When ScNi₂Al (Fm3̄m) is calculated with r2SCAN (remark: without LO-TO splitting), the ω_max(Γ) is 316 1/cm.